Computed values

Within r2SCAN ΔSCF on r2SCAN+rVV10 geometries, a surface Mo atom (bonded to 10 Mo, and to Cl and W of the adsorbate; 0.1 Å above the adsorbate-free surface's top heavy atom) beside the adsorbed product of the step WCl5 → WCl4* + Cl* on clean (110) surface of molybdenum (adsorption density 0.89 nm⁻²) (remark: its lab check passed, but had no case like this; the product may have lower forms) is found to have a core-level Mo 3d5/2 binding energy (from the Fermi level, calibrated to one measured line) of 227.86 eV, a core-level Mo 3d5/2 binding-energy shift (relative to the substrate's own line) of -0.03 eV, an initial-state part of the Mo 3d5/2 shift (relative to the substrate's own line) of 0.11 eV and a final-state (screening) part of the Mo 3d5/2 shift (relative to the substrate's own line) of -0.14 eV.